Simulation summary

With GGA-PBE, we obtain for α-quartz germanium dioxide in P3₂21 a length of lattice vector a of 5.089 Å, a lattice parameter c of 5.766 Å, a volumetric mass density of 4.031 g/cm3 and a shortest distance between germanium and a neighbouring atom of 1.766 Å. Experiment gives it a = 4.984, c = 5.648 Å (α-quartz type) and a density of 4.25 g/cm³ (hexagonal, 298 K).

Calculations on orthorhombic In₂SbCl in Pmn2₁ ([010] axis strained uniaxially by -2%) with GGA-PBEsol yield a length of lattice vector a of 4.531 Å, a b-axis lattice constant of 9.061 Å, a lattice parameter c of 5.545 Å, a volumetric mass density of 5.643 g/cm3, an average nearest-neighbor distance of 2.700 Å and a minimum distance from In to its nearest neighbors of 2.596 Å.

With GGA-PBE, we obtain for orthorhombic ZrTiSi₂ in Pmn2₁ ([100] axis strained uniaxially by -3%) a length of lattice vector a of 3.615 Å, a b-axis lattice constant of 6.867 Å, a lattice parameter c of 5.208 Å, a volumetric mass density of 5.015 g/cm3, an average nearest-neighbor distance of 2.523 Å and a minimum distance from Ti to its nearest neighbors of 2.567 Å.

Calculations on orthorhombic BaSrZr₂O₆ in Pmm2 with DFT-LDA yield a length of lattice vector a of 4.125 Å, a b-axis lattice constant of 8.240 Å, a lattice parameter c of 4.145 Å, a volumetric mass density of 5.933 g/cm3, an average nearest-neighbor distance of 2.192 Å and a minimum distance from Zr to its nearest neighbors of 2.028 Å.

With GGA-PBE, we obtain for orthorhombic HfWV₂O₈ in Cmmm (without spin polarization) a length of lattice vector a of 6.668 Å, a b-axis lattice constant of 6.702 Å, a lattice parameter c of 5.945 Å, a volumetric mass density of 7.402 g/cm3 and an average nearest-neighbor distance of 1.977 Å.

Calculations on hexagonal Dy₃FeAlS₇ in P6₃ with GGA-PBE yield a length of lattice vector a of 9.457 Å and a lattice parameter c of 6.198 Å.

With DFT-LDA, we obtain for tetragonal neodymium cuprate in I4/mmm ([001] axis strained uniaxially by -0.75%) a length of lattice vector a of 3.860 Å, a lattice parameter c of 11.51 Å, a volumetric mass density of 8.052 g/cm3, an average nearest-neighbor distance of 2.128 Å, a minimum distance from Cu to its nearest neighbors of 1.930 Å and a distance from copper to the furthest atom in its first coordination sphere of 1.930 Å. Measurements on unstrained Nd2CuO4 (Nd2CuO4 type (T'), I4/mmm) find a = 3.941, c = 12.163 Å. Measurements on unstrained Nd2CuO4 (tetragonal, I4/mmm) find a density of 7.3 g/cm³.

Calculations on PdZnCr4O8 in F-43m with PBE+U yield a length of lattice vector a of 8.586 Å.

Calculations on orthorhombic MnFeCoNi in Pmm2 with GGA-PBEsol (remark: not the ground state) yield a length of lattice vector a of 2.438 Å, a b-axis lattice constant of 3.474 Å, a lattice parameter c of 4.887 Å, a volumetric mass density of 9.165 g/cm3 and an average nearest-neighbor distance of 2.396 Å.

With GGA-PBEsol, we obtain for monoclinic TaNb₂CN₂ in C2 a length of lattice vector a of 6.422 Å, a b-axis lattice constant of 5.128 Å, a lattice parameter c of 4.114 Å, a volumetric mass density of 10.40 g/cm3, an average nearest-neighbor distance of 2.221 Å and a cell angle beta (conventional cell) of 106.4 deg.

Calculations on trigonal InGaSb₂ in P3m1 with GGA-PBEsol yield a length of lattice vector a of 4.454 Å, a lattice parameter c of 7.351 Å, a volumetric mass density of 5.628 g/cm3, an average nearest-neighbor distance of 2.698 Å, a minimum distance from In to its nearest neighbors of 2.777 Å and a distance from indium to the furthest atom in its first coordination sphere of 2.822 Å.

Calculations on hexagonal AgBiO₂ in P6₃/mmc with GGA-PBE yield a length of lattice vector a of 3.696 Å, a lattice parameter c of 12.81 Å, a volumetric mass density of 7.642 g/cm3 and an average nearest-neighbor distance of 2.158 Å.